DFT results

When the (100) surface of AlCu (C2/m) (7.6 Å film) is calculated with DFT-r2SCAN, the density of states within about 0.2 eV of the Fermi level is 0.415 states/eV per atom.

When the (110) cubic Li-Ir-Ga compound Li2IrGa surface (F-43m) (t_film = 6.3 Å) is calculated with DFT-PBE, the density of states within about 0.2 eV of the Fermi level is 0.234 states/eV per atom.

We ran r2SCAN+SOC on the (101) surface of RhPt (P4/mmm) (15.8 Å film) and found that its density of states within about 0.2 eV of the Fermi level is 1.685 states/eV per atom.

When the (100) surface of MnP-type WP (Pnma) (11.4 Å film) is calculated with DFT-PBEsol, the density of states within about 0.2 eV of the Fermi level is 0.469 states/eV per atom.

We ran DFT-PBE on the (111) surface of Fe (Fm-3m) (15.7 Å film) (remark: doubtful) and found that its density of states within about 0.2 eV of the Fermi level is 1.956 states/eV per atom.

We ran DFT-PBE on the (110) cubic beryllium cobalt nickel germanide BeCoNiGe surface (F-43m) (t_film = 5.8 Å) and found that its density of states within about 0.2 eV of the Fermi level is 0.535 states/eV per atom and its largest spin moment on one atom is 0.000 μB.

We ran DFT-PBE on the (110) surface of Co2PtPd (Pmmm) (8.7 Å film) and found that its density of states within about 0.2 eV of the Fermi level is 1.258 states/eV per atom, its spin polarisation near the Fermi level is -73.24 % and its largest spin moment on one atom is 1.975 μB.

We ran DFT (LDA) on the (100) orthorhombic Hf-Zr-Au-Ag compound HfZr5Au2Ag surface (Fmm2) (t_film = 4.6 Å) and found that its density of states within about 0.2 eV of the Fermi level is 1.435 states/eV per atom.

When the (100) surface of Ba2TiMnSb4 (I-4m2) (11.1 Å film) is calculated with DFT-PBE (remark: doubtful), the density of states within about 0.2 eV of the Fermi level is 0.650 states/eV per atom, the spin polarisation near the Fermi level is -40.67 % and the largest spin moment on one atom is 3.596 μB.

When the (11-20) trigonal CK2Sn2Te surface (P3m1) (t_film = 5.7 Å) is calculated with DFT (LDA), the density of states within about 0.2 eV of the Fermi level is 0.235 states/eV per atom.

We ran revPBE on the (0001) rhombohedral Ti-W compound TiW4 surface (R-3m) (t_film = 13.8 Å) and found that its density of states within about 0.2 eV of the Fermi level is 0.674 states/eV per atom.

When the (010) surface of Zr3WRu2Si3 (Amm2) (17.8 Å film) is calculated with DFT-PBE, the density of states within about 0.2 eV of the Fermi level is 0.543 states/eV per atom.

When Au is calculated with RPBE, the density of states within about 0.2 eV of the Fermi level is 0.278 states/eV per atom and the mean Fermi velocity is 13.64 10⁵ m/s.

We ran DFT-PBE on the (11-20) surface of AuAg (P-6m2) (4.4 Å film) and found that its density of states within about 0.2 eV of the Fermi level is 0.276 states/eV per atom.

We ran DFT (LDA) on a sheet of HfZrSe3Te (Pm) (3 layers) (remark: doubtful) and found that its density of states within about 0.2 eV of the Fermi level is 0.150 states/eV per atom.

When HfTiN2 (Pmmn) is calculated with DFT-PBEsol, the density of states within about 0.2 eV of the Fermi level is 0.355 states/eV per atom.

When gray antimony (Sb) is calculated with r2SCAN+D3(BJ), the density of states within about 0.2 eV of the Fermi level is 0.055 states/eV per atom.

When vacancy-ordered double perovskite Cl6Rb2W is calculated with r2SCAN+rVV10, the density of states within about 0.2 eV of the Fermi level is 1.187 states/eV per atom.

When the (10-11) trigonal strontium aluminum silicide SrAl2Si2 surface (P-3m1) (t_film = 13.1 Å) is calculated with DFT-PBEsol (remark: doubtful), the density of states within about 0.2 eV of the Fermi level is 0.084 states/eV per atom.

We ran DFT-PBE on the (0001) hcp Co surface (P63/mmc) (t_film = 13.9 Å) and found that its density of states within about 0.2 eV of the Fermi level is 0.840 states/eV per atom, its spin polarisation near the Fermi level is -63.10 % and its largest spin moment on one atom is 1.761 μB.

We ran DFT-PBE on orthorhombic Co-Pt-Al compound CoPt2Al2 (Imm2) and found that its density of states within about 0.2 eV of the Fermi level is 0.653 states/eV per atom.

When the (110) surface of Al2Cu (Pmmm) (4.3 Å film) is calculated with DFT-PBEsol, the density of states within about 0.2 eV of the Fermi level is 0.494 states/eV per atom.

We ran DFT (LDA) on the (101) ThCr2Si2-type As2BaRh2 surface (t_film = 7.7 Å) and found that its density of states within about 0.2 eV of the Fermi level is 0.327 states/eV per atom.

When a sheet of 1T-TiSe2 (P-3m1) (2 layers) is calculated with PBE+rVV10L, the density of states within about 0.2 eV of the Fermi level is 0.287 states/eV per atom.

When a (001) film of WMo2Si6 (about 10 Å thick ({100} on the underlying tetragonal axes)) is calculated with AM05, the density of states within about 0.2 eV of the Fermi level is 0.495 states/eV per atom.

When FeB-type HfSi (Pnma) is calculated with DFT-r2SCAN, the density of states within about 0.2 eV of the Fermi level is 0.193 states/eV per atom.

When tetragonal OSn is calculated with PBEsol+D3(BJ), the density of states within about 0.2 eV of the Fermi level is 0.088 states/eV per atom.

When the (001) tetragonal C2Hf3N surface (I4/mmm) (t_film = 6.9 Å) is calculated with AM05, the density of states within about 0.2 eV of the Fermi level is 0.206 states/eV per atom.

We ran r2SCAN+rVV10 on the (11-20) hexagonal CSTl2V surface (P-6m2) (t_film = 6.8 Å) and found that its density of states within about 0.2 eV of the Fermi level is 0.411 states/eV per atom and its spin polarisation near the Fermi level is 83.70 %.

When a (001)-oriented slab of Au-Ag compound Au4Ag (~7 Å thick ({110} of the parent cubic lattice), outermost Au replaced by Pt) is calculated with DFT-PBEsol, the density of states within about 0.2 eV of the Fermi level is 0.689 states/eV per atom.

When trigonal C3GeSn4 (P3m1) is calculated with DFT-PBE, the density of states within about 0.2 eV of the Fermi level is 0.241 states/eV per atom.

We ran AM05 on the (110) cubic Co-Au-Cu-In compound CoAuCuIn surface (F-43m) (t_film = 4.3 Å) and found that its density of states within about 0.2 eV of the Fermi level is 1.249 states/eV per atom.